Q: What does PET-OMat-S (machine-learned potential) give for the (10-10) face of BaIr in P63/mmc (11.3 Å slab) (remark: doubtful: the cells may differ in a second way, such as a distortion that only some of them made, so their differences needn't come from the stated change)?
A: The surface energy is 0.67 J/m2.

Task: estimate the MACE-MPA-0 (machine-learned potential) result for the (110) face of RbLiZnO2 in C2/m (12.7 Å slab).
Answer: surface energy 0.69 J/m2

Q: What does DFT (PBEsol) give for the (11-20) face of WAlN2 in P3m1 (7.5 Å slab)?
A: The surface energy is 1.84 J/m2.

Task: estimate the HISS result for the (110) surface of Pt5Ge2 in C2/c (9.9 Å film) (remark: doubtful: it includes the strain energy of another functional's geometry).
Answer: surface energy 1.80 J/m2

Task: estimate the PET-OMat-S (machine-learned potential) result for the (100) face of Co2Ge3O8 in C2/m (4.8 Å slab).
Answer: surface energy 0.49 J/m2

Q: What does DFT (PBEsol) give for the (100) face of GdCuGa3 in I4mm (6.1 Å slab)?
A: The surface energy is 1.30 J/m2.

Task: estimate the DFT (PBEsol) result for the (0001) face of D024 ZrPd3 (20.7 Å slab).
Answer: surface energy 1.90 J/m2

Task: estimate the DFT (PBEsol) result for the (100) face of Ti4Nb4Zn in I4/mmm (18.7 Å slab).
Answer: surface energy 2.29 J/m2

Task: estimate the DFT (LDA) result for the (11-20) face of ScZrSnC in P-6m2 (8.3 Å slab) (remark: doubtful: it includes the strain energy of another functional's geometry).
Answer: surface energy 2.09 J/m2

Task: estimate the DFT (PBEsol) result for the (100) face of CaAg2Zn2 in I4/mmm (4.1 Å slab).
Answer: surface energy 0.88 J/m2

Q: What does r2SCAN+SOC give for the (001) face of LiLaGe2 in Pnma (10.8 Å slab) (remark: doubtful: it includes the strain energy of another functional's geometry)?
A: The surface energy is 1.04 J/m2.

Task: estimate the MACE-MPA-0 (machine-learned potential) result for the (010) face of CdHg2Te3 in Cc (6.9 Å slab).
Answer: surface energy 0.14 J/m2

Task: estimate the DFT (PBEsol) result for the (110) face of YTi2Co3 in P4/mmm (6.3 Å slab).
Answer: surface energy 1.74 J/m2

Task: estimate the optB88-vdW result for the (10-11) face of BaCa2P2 in P-3m1 (10.8 Å slab) (remark: doubtful: it includes the strain energy of another functional's geometry).
Answer: surface energy 0.60 J/m2

Q: What does DFT (r2SCAN) give for the (11-20) face of BaSr2Cu in R-3m (8.7 Å slab)?
A: The surface energy is 0.47 J/m2.

Q: What does PET-OMat-S (machine-learned potential) give for the (010) surface of ZrNbNiP in P21/m (3.6 Å film)?
A: The surface energy is 2.09 J/m2.

Task: estimate the DFT (r2SCAN) result for the (101) face of Ti3WCo2 in P4/mmm (11.5 Å slab).
Answer: surface energy 2.82 J/m2

Q: What does DFT (r2SCAN) give for the (11-20) face of SrZn3 in R-3m (8.6 Å slab)?
A: The surface energy is 0.84 J/m2.

Task: estimate the r2SCAN+SOC result for the (11-20) surface of LaYS2 in R-3m (7.9 Å film) (remark: doubtful: it includes the strain energy of another functional's geometry).
Answer: surface energy 1.14 J/m2

Q: What does BEEF-vdW give for the (110) face of ordered Cd0.5Hg0.5Se0.5Te0.5 in Pmc21 (7.7 Å slab) (remark: doubtful: it includes the strain energy of another functional's geometry)?
A: The surface energy is 0.18 J/m2.

Task: estimate the rMS-RPBEl result for the (001) face of Ba3Pd3Cu in C2/m (14.9 Å slab) (remark: doubtful: it includes the strain energy of another functional's geometry).
Answer: surface energy 0.48 J/m2

Task: estimate the EAM (force field) result for the (110) face of FePtCu in Imm2 (8.6 Å slab).
Answer: surface energy 2.25 J/m2

Q: What does DFT (r2SCAN) give for the (11-20) face of Ca2BiSb in R3m (9.8 Å slab)?
A: The surface energy is 0.72 J/m2.

Task: estimate the DFT (r2SCAN) result for the (010) face of MoPAs in Cmc21 (11.5 Å slab).
Answer: surface energy 1.07 J/m2

Q: What does DFT (LDA) give for the (101) face of rutile-type iridium(IV) oxide (12.9 Å slab) (remark: doubtful: it includes the strain energy of another functional's geometry)?
A: The surface energy is 2.21 J/m2.

Q: What does PET-OMAD-S (machine-learned potential) give for the (100) face of MgAg2TiS4 in I-4 (14.1 Å slab)?
A: The surface energy is 0.48 J/m2.

Q: What does HISS give for the (110) surface of YGe3 in Cmcm (7.8 Å film) (remark: doubtful: it includes the strain energy of another functional's geometry)?
A: The surface energy is 1.14 J/m2.

Task: estimate the hybrid DFT (HSE06) result for the (100) face of RuFeSi in Cmcm (3.8 Å slab) (remark: doubtful: it includes the strain energy of another functional's geometry).
Answer: surface energy 2.25 J/m2

Task: estimate the PET-OMat-S (machine-learned potential) result for the (100) face of LaPdGeP in P4/nmm (12.5 Å slab).
Answer: surface energy 1.05 J/m2

Q: What does DFT (r2SCAN) give for the (110) face of Cs2Ni3Te4 in Fmmm (5.7 Å slab)?
A: The surface energy is 0.51 J/m2.

Task: estimate the DFT (PBEsol) result for the (0001) surface of Zn4Al3 in P63/m (4.6 Å film).
Answer: surface energy 0.73 J/m2

Task: estimate the r2SCAN+SOC result for the (10-10) surface of D019 Ti3Sn in P63/mmc (10.1 Å film) (remark: doubtful: it includes the strain energy of another functional's geometry).
Answer: surface energy 1.66 J/m2